{"compound": "GeSnO2", "space_group": "Cm", "method": "DFT (PBEsol)", "isotropic shear modulus μ (Hill approximation) [GPa]": 28.05, "VRH Young's modulus [GPa]": 70.64}
{"compound": "B3 AlP", "method": "PBE+D4", "isotropic shear modulus μ (Hill approximation) [GPa]": 47.43, "VRH Young's modulus [GPa]": 120.9, "C11 [GPa]": 131.3, "C12 [GPa]": 68.27, "C44 [GPa]": 62.38, "ν (Hill average)": 0.274}
{"compound": "LiI3O8", "space_group": "P-4, #81", "method": "SevenNet-0 (machine-learned potential)", "isotropic shear modulus μ (Hill approximation) [GPa]": 8.78, "VRH Young's modulus [GPa]": 22.81, "C11 [GPa]": 29.16, "C12 [GPa]": 17.85, "C13 [GPa]": 11.00, "C33 [GPa]": 31.83}
{"compound": "CdZn5S5O", "space_group": "P3m1, #156", "method": "SevenNet-0 (machine-learned potential)", "isotropic shear modulus μ (Hill approximation) [GPa]": 22.59, "VRH Young's modulus [GPa]": 60.95, "C11 [GPa]": 95.14, "C12 [GPa]": 56.73, "C13 [GPa]": 46.31, "C33 [GPa]": 116.8}